According to PBE0-D3(BJ), the gas-phase reaction Sb(OtBu)3 → Sb(OH)(OtBu)2 + Me2C=CH2 (remark: not checked against measurements) has a molar enthalpy of reaction, Δ_rH_m, at 298 K of 63.3 kJ mol⁻¹ and a ΔrS(298 K, 1 bar) of 198 J/(mol K).

At the r²SCAN level, an In atom (bonded to 5 O and 1 H; to 5 O without the defect; 1.86 Å from the defect) at interstitial H (charge -1; as H on metal; nearest metals Ga at 1.8 Å, In at 1.9 Å, Ga at 2.8 Å, In at 3.1 Å and In at 3.3 Å) in amorphous In-Ga-Zn oxide (In:Ga:Zn = 2:2:1) (remark: not checked against measurements; a learned potential made the glass; usually not the lowest form at this charge; without the cell's charged background, about 0.2 eV higher per unit of positive charge; with the core hole its sign may differ) shows an initial-state contribution to the In 1s binding energy shift from the average over In atoms in the defect-free film of -0.83 eV and an In 1s binding energy shift in the initial-state approximation, relative to the same atom without the defect of -0.49 eV.

According to r2SCAN+rVV10, polar orthorhombic (Pca21) ZrO2 with Y on 6.25% of the cation sites and Nb on 6.25% of the cation sites (stress-free, one quasi-random Zr28Y2Nb2O64 cell, uniform polarization reversal with oxygen crossing the cation planes, through Pbcm) has a mean anion travel with respect to the cation sublattice of 0.703 Å and an effective anion charge averaged over the switching path of -2.02 e.

According to RPBE ΔSCF on r2SCAN+rVV10 geometries, a C atom (in C6H6N; bonded to H and 2 C, and to Co of the surface; one of 2 alike) of the adsorbed product of the step aniline → NHPh* + H* (aniline dissociates at a bond to H) on clean (0001) surface of cobalt (at a coverage of 1.19/nm²) (remark: its lab check passed, but had no case like this; the product may have lower forms) has a C 1s binding energy (referenced to the Fermi level, calibrated to one measured line) of 284.34 eV.

According to ωB97X-D3(BJ), the reactant complex of the gas-phase ligand exchange Ir(C2H4)2Cp + Al(CH3)3 → Ir(C2H4)2(CH3) + Al(CH3)2Cp (singlet) has an aluminum–carbon distance for the bond that the reaction forms of 3.02 Å and a MBO(Al–C) for the bond formed during the reaction of 0.03.

According to r²SCAN, the (100) monoclinic hafnium oxide surface (space group #14) (baddeleyite structure, axes a < b < c, β = 100°, 20.2 Å slab, relaxed in the 1×1 cell, cut between atomic planes 0.72 Å apart, with O outermost on both sides, for the Hf atom 1.03 Å below the outermost atom) has an out-of-plane displacement Δz from the bulk site (positive outward) of -0.05 Å, a lateral displacement relative to the bulk-terminated position of 0.15 Å, a Bader charge of 2.57 e and a minimum Hf-O distance of 1.953 Å.

At the optB88-vdW//rev-vdW-DF2 level, CH3C(O)NCH2 adsorbed on Ru(10-15) (remark: the same calculation in rev-vdW-DF2 missed its lab check on binding energies) shows a harmonic free energy of adsorption at 10 Pa and 200 °C of -1.79 eV, a harmonic free energy of adsorption at 10 Pa and 300 °C of -1.51 eV and a harmonic free energy of adsorption at 10 Pa and 400 °C of -1.22 eV.

At the PBEsol + harmonic transition-state theory on rescaled RPBE geometries and vibrations level, N diffusing interstitially in cubic iron (space group #229) (ferromagnetic phase, in N2 at P = 1 bar, infinite-dilution behavior and no compound precipitation assumed) (remark: the same calculation in RPBE missed its lab check on diffusivities) shows a log10 P (permeability in atoms/m/s, T = 100 °C) of 9.4, a log10 P (permeability in atoms/m/s, T = 400 °C) of 13.3 and a log10 P (permeability in atoms/m/s, T = 800 °C) of 15.1.

At the transition-state theory on r2SCAN+rVV10 level, the reaction [C8H11O2Si]* + Mo(CO)6 → [C8H11O2Si]Mo(CO)5* + CO at a full inhibitor layer of trimethoxy(phenyl)silane (bound by SiPh(OMe)3 + H* → SiC8H11O2* + CH4O; 2.1 per nm²), less one molecule per cell, on amorphous SiO2 with 4.1 OH per nm² (1.45 nm² cell, gas at 10 Pa) (remark: not checked against measurements; one patch of a glass that a learned potential made; the reference layer relaxed to a lower form; the slab has a lower form; with estimated vibrations) shows a log10(ν / s⁻¹) of the reaction out of the adsorbed state at 250 °C of 12.2 and a log k (base 10, k in s⁻¹) for the surface reaction from the adsorbed state at 250 °C of -3.4.

According to HSE, wurtzite AlN with Mg on 6.25% of the cation sites and Mo on 2.08% of the cation sites (stress-free, one quasi-random Al44Mg3MoN48 cell, single domain) (remark: not checked against measurements) has an elastic modulus C11 of 381 GPa, an elastic modulus C12 of 138 GPa, an elastic modulus C13 of 109 GPa, an elastic modulus C33 of 334 GPa and an elastic modulus C44 of 115 GPa.

At the HSE level, Ge dangling-bond defect of the Ge_2O≡Ge type near the interface of HfO2 on Ge(001) (0.4 Å into the Ge from interface 2, the lower (001) face of Ge against HfO2, total charge +1, reaction: Ge-H + H on an anion → bare Ge + H2) (remark: one path at one site in one model; the bonds that change differ from those named; may include a change elsewhere in the stack; not checked against measurements) shows an Ea,fwd of 2.32 eV.

At the HSE06 on r2SCAN geometries level, a Zn atom (bonded to 3 O; to 4 O without the defect; 1.92 Å from the defect) at an O vacancy (charge 0; the missing O was bonded to 1 In, 1 Ga and 2 Zn; nearest metals Ga at 1.7 Å, Zn at 1.9 Å, Zn at 2.0 Å, In at 2.9 Å and Ga at 3.2 Å) in amorphous InGaZnO_x (In/Ga/Zn molar ratio 4/2/3) (remark: such values missed their lab check; a learned potential made the glass) shows a QCC C_Q for Zn-67 of 27.8 MHz.

According to ωB97M-V//ωB97X-D3(BJ), the gas-phase dissociation RuCpMe(CO) → RuMe(CO) + Cp (remark: not checked against measurements) has a bond strength (BDE, 0 K) of 3.77 eV.

At the r²SCAN level, the 24 Ga atoms in a-InGaO (In:Ga = 2:1) (quenched structure 1, no defects) (remark: such values missed their lab check; a learned potential made the glass) shows a mean absolute ⁷¹Ga quadrupolar coupling constant C_Q over all sites of 18.1 MHz, an average magnitude of C_Q(⁷¹Ga) for the 15 Ga atoms bonded to 4 O of 18.1 MHz and an average magnitude of C_Q(⁷¹Ga) for the 9 Ga atoms bonded to 5 O of 18.1 MHz.

According to transition-state theory on optB88-vdW//r2SCAN+rVV10, the reaction O-H* + HfCp(NMe2)3 → O-Hf(C5H5)(NMe2)2* + HNMe2 (HfCp(NMe2)3 = (cyclopentadienyl)tris(dimethylamido)hafnium) on amorphous Ta2O5 with 4.7×10¹⁴ OH/cm² (1.27 nm² slab cell, gas phase at 10 Pa) (remark: r2SCAN+rVV10 missed its lab check on sticking probabilities; an upper limit; no saddle was found; one patch of a glass that a learned potential made; the slab has a lower form) has a log10 of the net rate per site in s⁻¹ at 150 °C, for this reaction in the absence of competing ones of 4.1, a log10 of the net rate per site in s⁻¹ at 250 °C, for this reaction in the absence of competing ones of 4.1, a log10 of the net rate per site in s⁻¹ at 350 °C, for this reaction in the absence of competing ones of 4.0 and a log10 of the net rate per site in s⁻¹ at 450 °C, for this reaction in the absence of competing ones of 4.0.

According to rev-vdW-DF2, H adatom on the Rh(111) surface with an initial H areal density of 7.9 nm⁻² (slab area 1.01 × 10⁻¹⁴ cm² per cell) (remark: this method missed its lab check on clean surfaces) has an energy of formation from H2(g) of -0.47 eV and an adsorption energy penalty vs. the clean surface (positive = weaker binding) of 0.05 eV.

According to r2SCAN+rVV10, the etch step CH3F(g) → CH3 (on 1 Si) + F (on 1 Si) (CH3F breaking its C-F bond) on bare 4H-SiC(11-20) (periodic surface cell, 1.07 nm² in area) (remark: not checked against measurements; a lower path may exist; a spin crossing wasn't calculated) has an activation energy from the adsorbed state of 0.63 eV and a transition-state energy vs. reactants at infinite separation of -0.17 eV.

According to harmonic transition-state theory on r2SCAN+rVV10//rev-vdW-DF2, the reaction AlHCl* → AlH* + Cl* on Al-terminated RuAl(100) (remark: the same calculation in rev-vdW-DF2 missed its lab check on barriers) has a log10 of the rate constant of the forward reaction in s⁻¹ at 200 °C of 6.5, a log10 of the rate constant of the forward reaction in s⁻¹ at 300 °C of 7.6, a log10 of the rate constant of the forward reaction in s⁻¹ at 400 °C of 8.3 and a log10 of the reverse rate constant in s⁻¹ at 300 °C, per site at unit coverages of 9.4.

At the r²SCAN level, Ti substituting for Al at the (112)[1-10] symmetric tilt grain boundary in θ-CuAl2 (substituting for Al 3.1 Å from the boundary plane, one solute atom per 0.83 nm²) (remark: not checked against measurements) shows a ΔE_seg from a substitutional site in bulk CuAl2 (negative = attractive) of -0.15 eV.

At the r²SCAN level, a Ga dangling bond (backed by two As and one O) with added F near the interface of Al2O3 on cation-terminated In0.5Ga0.5As(001) (0.3 Å from interface 2 on the In0.5Ga0.5As side, bottom cation-terminated In0.5Ga0.5As(001) surface in contact with Al2O3) (remark: one site in one model; shallow levels aren't counted; a lower structure may be missing; the passivant also bonds to other atoms) shows a sole stable charge state within the In0.5Ga0.5As band gap of 0.00 e.

According to r2SCAN+rVV10, a full inhibitor layer of dichlorodimethylsilane (bound by SiMe2Cl2 + H* → SiC2H6Cl* + HCl) on a-Si3N4 with an areal density of 4.3 per nm² for NH2 and 4.3 per nm² for NH (surface cell area 1.16 nm², 2.6 molecules nm⁻²) (remark: one patch of a glass that a learned potential made; the slab has a lower form) has a mean interatomic distance of the Si-N bonds to the surface of 1.71 Å, a mean qB of the largest adsorbed fragment of each molecule of 0.79 e and a supercell dipole moment change from the uninhibited surface, positive when the positive end points to the vacuum of -0.47 e Å.

At the GGA-PBEsol level, polar orthorhombic (space group No. 29) ZrO2 co-substituted with Gd (6.25% of cation sites) and Ge (3.12% of cation sites) plus compensating O-site vacancies (1.56% of O sites) (unstressed, one Zr29Gd2GeO63 special quasi-random structure, single-domain, long axis labelled 1, positive 3 along the polarization relative to the fluorite parent phase) (remark: not checked against measurements) shows an elastic modulus C11 of 308 GPa, an elastic modulus C22 of 364 GPa, an elastic modulus C33 of 362 GPa, an elastic modulus C23 of 125 GPa, an elastic modulus C13 of 106 GPa and an elastic modulus C12 of 131 GPa.

At the r2SCAN-D4/SMD//B3LYP-D4 with 12 explicit outer waters level, the aqueous equilibrium [SiO(OH)3]⁻ + C6H6O3 ⇌ [Si(C6H5O3)(OH)4]⁻ (ligand, in any protonation state: maltolate) (remark: not checked against measurements, and ωB97M-V/SMD's mean absolute error on binding constants is 1.8 log units) shows a common logarithm of the reaction equilibrium constant at 25 °C of -4.8.

At the r2SCAN+rVV10 on r2SCAN geometries level, one impact of a neutral 35 eV Ar atom on (2×1)-reconstructed silicon (100) surface with one bromine atom bonded to each dimer atom (incident along the normal, aimed at a point 0.1 Å from the highest Si atom, on a line that passes 0.77 Å from Br 2.1 Å above the top and 0.10 Å from Si at the top, slab at 0 K) (remark: not checked against measurements; a longer run might end differently; one trajectory, not a mean) shows a reaction energy for initial slab + free projectile → relaxed slab + outgoing species at rest of 2.32 eV.